DFT results

Formula & Case & Functional & Remark & Segregation-induced change in GB specific resistance [fΩ m²] & Specific resistance [fΩ m²] & Mean electron reflection probability [%] & Ballistic Landauer conductance per unit area [×10¹⁵ S/m²] \\
\hline
C at the Σ5 (210)[001] symmetric tilt grain boundary in bcc W & interstitial, 1.11 solute atoms per nm² & PBEsol with spin–orbit coupling + Landauer transport & the same calculation in r2SCAN missed its lab check on pure metals' clean boundaries; may not be converged & 0.090 & 1.68 & 57.1 & 0.3392 \\